Calculated properties

Compound; Space group; Case; Theory; Remark; Result
gray tin (tin); -; (3 1 1) surface plane, d_slab = 7.9 Å, hydrogen termination; PBEsol+D3(BJ); doubtful: it includes the strain energy of another functional's geometry; surface energy relative to the bulk and H2 molecules 0.721 J/m²
FePt2; I4/mmm; -; GGA-PBEsol; doubtful; "magnetocrystalline anisotropy (positive for an easy axis) 1.077 meV/atom; magnetocrystalline anisotropy per volume (positive for an easy axis) 12.37 MJ/m³"